DFT results

Formula; Symmetry; Functional; Result
AuZn6Ga2; Immm; DFT (r2SCAN); "unscreened plasma energy of free electrons 7.34 eV; least unscreened plasma energy over polarisations 7.00 eV; lowest plasmon 11.73 eV; plasmonic quality −ε1/ε2 at 633 nm 1.1; sunlight absorbed by an opaque piece 21 %; daylight through a 10 nm film 24 %"
tetragonal Sc2Rh5SnB2; P4/mbm; DFT (r2SCAN); "unscreened plasma energy of free electrons 3.18 eV; least unscreened plasma energy over polarisations 1.40 eV; lowest plasmon 13.24 eV; sunlight absorbed by an opaque piece 47 %; daylight through a 10 nm film 24 %; width of hyperbolic range 0.00 eV"
monoclinic Mg2NiGe2; C2/m; DFT (r2SCAN); "unscreened plasma energy of free electrons 4.76 eV; least unscreened plasma energy over polarisations 3.67 eV; lowest plasmon 15.76 eV; sunlight absorbed by an opaque piece 44 %; daylight through a 10 nm film 23 %; width of hyperbolic range 0.00 eV"
orthorhombic Y3ZnTe2; Immm; r2SCAN+rVV10; "unscreened plasma energy of free electrons 2.90 eV; least unscreened plasma energy over polarisations 2.53 eV; lowest plasmon 14.62 eV; sunlight absorbed by an opaque piece 56 %; daylight through a 10 nm film 46 %; width of hyperbolic range 0.00 eV"
tetragonal Ag2AuSnS4; I-42m; DFT (r2SCAN); "unscreened plasma energy of free electrons 2.42 eV; lowest plasmon 1.26 eV; width of clear window above plasmon 0.00 eV; sunlight absorbed by an opaque piece 73 %; daylight through a 10 nm film 64 %; width of hyperbolic range 0.00 eV"
hexagonal ZrZn5; P6/mmm; DFT (r2SCAN); "unscreened plasma energy of free electrons 3.44 eV; least unscreened plasma energy over polarisations 3.39 eV; lowest plasmon 13.47 eV; sunlight absorbed by an opaque piece 46 %; daylight through a 10 nm film 21 %; width of hyperbolic range 0.00 eV"
cubic Ti2MoAl; Fm-3m; DFT (r2SCAN); "unscreened plasma energy of free electrons 3.56 eV; lowest plasmon 16.81 eV; sunlight absorbed by an opaque piece 40 %; daylight through a 10 nm film 19 %; mean interband ε2 from 800 to 2500 nm 41"
tetragonal Ca4MgGa3; P4/mmm; DFT (r2SCAN); "unscreened plasma energy of free electrons 4.89 eV; least unscreened plasma energy over polarisations 4.78 eV; lowest plasmon 11.12 eV; plasmonic quality −ε1/ε2 at 633 nm 0.38; sunlight absorbed by an opaque piece 34 %; daylight through a 10 nm film 29 %"
tetragonal Ca2MgNi4As3; P-4m2; DFT (r2SCAN); "unscreened plasma energy of free electrons 3.85 eV; lowest plasmon 15.70 eV; plasmonic quality −ε1/ε2 at 633 nm 0.31; sunlight absorbed by an opaque piece 45 %; daylight through a 10 nm film 41 %; width of hyperbolic range 0.00 eV"
HfNi4Al8; I4/mmm; DFT (r2SCAN); "unscreened plasma energy of free electrons 4.17 eV; lowest plasmon 18.34 eV; plasmonic quality −ε1/ε2 at 633 nm 0.10; sunlight absorbed by an opaque piece 40 %; daylight through a 10 nm film 25 %; width of hyperbolic range 0.00 eV"
hexagonal Zr4SbAs2P; P-6m2; DFT (r2SCAN); "unscreened plasma energy of free electrons 2.60 eV; least unscreened plasma energy over polarisations 1.92 eV; lowest plasmon 17.98 eV; plasmonic quality −ε1/ε2 at 633 nm 0.18; sunlight absorbed by an opaque piece 45 %; daylight through a 10 nm film 32 %"
tetragonal Sc4CSb2; I4/mmm; DFT (r2SCAN); "unscreened plasma energy of free electrons 2.66 eV; least unscreened plasma energy over polarisations 2.26 eV; lowest plasmon 15.98 eV; sunlight absorbed by an opaque piece 57 %; daylight through a 10 nm film 43 %; width of hyperbolic range 0.00 eV"
hexagonal Ta4GeB2As; P-6m2; DFT (r2SCAN); "unscreened plasma energy of free electrons 3.74 eV; least unscreened plasma energy over polarisations 3.00 eV; lowest plasmon 21.21 eV; sunlight absorbed by an opaque piece 47 %; daylight through a 10 nm film 26 %; width of hyperbolic range 0.00 eV"
monoclinic MgPt2Sn2; C2/m; DFT (r2SCAN); "unscreened plasma energy of free electrons 4.96 eV; least unscreened plasma energy over polarisations 3.68 eV; lowest plasmon 13.04 eV; plasmonic quality −ε1/ε2 at 633 nm 0.08; sunlight absorbed by an opaque piece 44 %; daylight through a 10 nm film 27 %"
hexagonal Hf2GeSb; P63/mmc; DFT (r2SCAN); "unscreened plasma energy of free electrons 3.89 eV; least unscreened plasma energy over polarisations 2.28 eV; lowest plasmon 17.78 eV; sunlight absorbed by an opaque piece 53 %; daylight through a 10 nm film 23 %; width of hyperbolic range 0.18 eV"
CaIrZnSn; Cmc21; DFT (r2SCAN); "unscreened plasma energy of free electrons 4.31 eV; least unscreened plasma energy over polarisations 2.55 eV; lowest plasmon 13.68 eV; plasmonic quality −ε1/ε2 at 633 nm 0.50; sunlight absorbed by an opaque piece 41 %; daylight through a 10 nm film 39 %"